{"formula": "quartz (SiO₂)", "sg": "No. 154", "case": "B incorporated on the Si sublattice, charge -1, C2 symmetry, atom: the defect's B, with 4 O as neighbours", "xc": "DFT-r2SCAN", "ωE (stiffest axis, all other atoms clamped) [cm-1]": 856, "second-highest vibrational wavenumber from the single-atom partial Hessian (all other atoms frozen) [cm-1]": 817, "lowest vibrational wavenumber from the single-atom partial Hessian (all other atoms frozen) [cm-1]": 815}
{"formula": "InGaZnO₄", "sg": "No. 10", "case": "native O interstitial, Ga and Zn ordered in rows, charge -2, C1 symmetry, atom: the defect's O, with 1 Ga and 3 Zn as neighbours", "xc": "PBEsol at r²SCAN's lattice", "remark": "the defect has a further local mode, which wasn't calculated; may depend on the cell's size and k-points", "ωE (stiffest axis, all other atoms clamped) [cm-1]": 574}
{"formula": "zinc-blende Si₀.₅Ge₀.₅", "case": "complex of a F interstitial and a H interstitial, an ordered alloy, charge 0, C3v symmetry, atom: the defect's H, with 1 Ge and 1 Si as neighbours", "xc": "DFT-r2SCAN", "ωE (stiffest axis, all other atoms clamped) [cm-1]": 1979, "second-highest vibrational wavenumber from the single-atom partial Hessian (all other atoms frozen) [cm-1]": 459, "lowest vibrational wavenumber from the single-atom partial Hessian (all other atoms frozen) [cm-1]": 449}
{"formula": "monoclinic ZrO₂", "sg": "No. 14", "case": "complex of C incorporated on the O sublattice and a H interstitial, charge +1, at a 3-fold site of O, C1 symmetry, atom: the defect's H, with 1 C and 1 Zr as neighbours", "xc": "DFT-r2SCAN", "ωE (stiffest axis, all other atoms clamped) [cm-1]": 2995, "second-highest vibrational wavenumber from the single-atom partial Hessian (all other atoms frozen) [cm-1]": 1309, "lowest vibrational wavenumber from the single-atom partial Hessian (all other atoms frozen) [cm-1]": 648}
{"formula": "monoclinic HfO₂", "sg": "No. 14", "case": "complex of C incorporated on the O sublattice and Sr incorporated on the Hf sublattice, charge +2, at a 3-fold site of O, C1 symmetry, atom: the defect's C, with 2 O and 2 Hf as neighbours", "xc": "DFT-r2SCAN", "ωE (stiffest axis, all other atoms clamped) [cm-1]": 1091, "second-highest vibrational wavenumber from the single-atom partial Hessian (all other atoms frozen) [cm-1]": 916, "lowest vibrational wavenumber from the single-atom partial Hessian (all other atoms frozen) [cm-1]": 571}
{"formula": "zircon-type HfSiO₄", "case": "complex of B incorporated on the Si sublattice and a H interstitial, charge 0, C1 symmetry, atom: the defect's B, with 3 O as neighbours", "xc": "DFT-r2SCAN", "ωE (stiffest axis, all other atoms clamped) [cm-1]": 1073, "second-highest vibrational wavenumber from the single-atom partial Hessian (all other atoms frozen) [cm-1]": 948, "lowest vibrational wavenumber from the single-atom partial Hessian (all other atoms frozen) [cm-1]": 576}
{"formula": "sinoite (Si₂N₂O)", "case": "complex of an O-on-N antisite defect and a H interstitial, charge 0, C1 symmetry, atom: the defect's O, with 2 Si as neighbours", "xc": "DFT-r2SCAN", "ωE (stiffest axis, all other atoms clamped) [cm-1]": 909, "second-highest vibrational wavenumber from the single-atom partial Hessian (all other atoms frozen) [cm-1]": 549, "lowest vibrational wavenumber from the single-atom partial Hessian (all other atoms frozen) [cm-1]": 325}
{"formula": "Ge", "case": "F interstitial, at the measured lattice, charge +1, C2 symmetry, atom: the defect's F, with 2 Ge as neighbours", "xc": "DFT-r2SCAN", "ωE (stiffest axis, all other atoms clamped) [cm-1]": 493, "second-highest vibrational wavenumber from the single-atom partial Hessian (all other atoms frozen) [cm-1]": 189, "lowest vibrational wavenumber from the single-atom partial Hessian (all other atoms frozen) [cm-1]": 81}